polar Pca2₁ ZrO2 containing Mg on 6.25% of cation sites together with compensating O-site vacancies on 3.12% of O sites, fully relaxed Zr30Mg2O62 supercell, one special quasi-random structure by HSE06 (remark: not checked against measurements) → mean optical dielectric constant 4.53
polar Pca2₁ Hf0.25Zr0.75O2 containing Ca on 3.12% of cation sites together with compensating O-site vacancies on 1.56% of O sites, fully relaxed Zr24Hf7CaO63 supercell, one special quasi-random structure by HSE06 (remark: not checked against measurements) → mean optical dielectric constant 4.56
P42/nmc ZrO2 containing 3.12 cation% Si and non-compensating O vacancies on 3.12% of the O sublattice, fully relaxed Zr31SiO62 supercell, one special quasi-random structure by HSE06 (remark: not checked against measurements) → mean optical dielectric constant 5.04
Pca2₁ HfO2 with 18.8% Sn on the cation sites, fully relaxed Hf26Sn6O64 supercell, one special quasi-random structure by r²SCAN (remark: not checked against measurements) → mean optical dielectric constant 4.65
tetragonal (P42/nmc) HfO2 with uncompensated vacancies on 3.12% of the O sites, clamped to the polar phase's (111) plane at 0% biaxial strain, in its own lowest orientation, Hf32O62 cell by r2SCAN+rVV10 (remark: not checked against measurements) → mean optical dielectric constant 5.10
Si-doped o-HfO2 (Pca2₁) at 6.25% of the cation sites, with the dopants layered in successive adjacent cation planes perpendicular to b, Hf30Si2O64 supercell, zero stress by PBEsol (remark: not checked against measurements) → mean optical dielectric constant 5.04
polar orthorhombic (Pca21) Hf0.5Zr0.5O2 with In on 6.25% of the cation sites and Ta on 6.25% of the cation sites, stress-free, one quasi-random Hf14Zr14In2Ta2O64 cell by HSE06 (remark: not checked against measurements) → mean optical dielectric constant 4.57
Pb-substituted m-phase HfO2 (P21/c) with a Pb cation fraction of 3.12% and a compensating O-vacancy fraction of 1.56%, fully relaxed Hf31PbO63 supercell, one special quasi-random structure by LDA (remark: not checked against measurements) → mean optical dielectric constant 5.09
tetragonal HfO2 (P42/nmc) with cation sites 12.5% occupied by P and 3.12% vacant as charge compensation, fully relaxed Hf27P4O64 supercell, one special quasi-random structure by r2SCAN+rVV10 (remark: not checked against measurements; the tetragonal cell is distorted, and is tetragonal only on average) → mean optical dielectric constant 4.40
Si-doped tetragonal Hf0.5Zr0.5O2 (P42/nmc) with 6.25% of the cation sites substituted, coherent with the (111) plane of the polar phase at -3% biaxial strain, in its own most stable orientation, one SQS supercell (Hf15Zr15Si2O64) by PBEsol (remark: not checked against measurements; the tetragonal cell is distorted, and is tetragonal only on average) → mean optical dielectric constant 5.14
tetragonal (P42/nmc) HfO2 with Ni on 9.38% of the cation sites and compensating vacancies on 4.69% of the O sites, stress-free, one quasi-random Hf29Ni3O61 cell by r2SCAN+rVV10 (remark: not checked against measurements; the tetragonal cell is distorted, and is tetragonal only on average) → mean optical dielectric constant 4.74
tetragonal (P42/nmc) phase of ZrO2 doped with Al on 18.8% of cation sites, with 4.69% of the O sites vacant for charge compensation, fully relaxed Zr26Al6O61 supercell, one special quasi-random structure by PBEsol (remark: not checked against measurements; the tetragonal cell is distorted, and is tetragonal only on average) → mean optical dielectric constant 5.06